BaLa2O2 in I4/mmm, (101) surface, 12.2 Å film by AM05 → DOS within ~0.2 eV of EF 0.929 states/eV per atom
orthorhombic Cu₂BaSi(100) surface in No. 59, 6.2 Å thick by r²SCAN+SOC → DOS within ~0.2 eV of EF 0.433 states/eV per atom
IrCo4Ni3 in P3m1, (11-20) surface, 3.8 Å film by HSE12s (remark: doubtful: the cells may be in different spin or electronic states, so their differences needn't come from the stated change) → DOS within ~0.2 eV of EF 0.172 states/eV per atom, spin polarization ratio near the Fermi energy 40.76 %, maximum atom-resolved spin moment 2.460 μ_B
tetragonal Pt₂BaAs₂(100) surface in No. 139, 8.9 Å thick by HSEsol (remark: doubtful) → DOS within ~0.2 eV of EF 0.210 states/eV per atom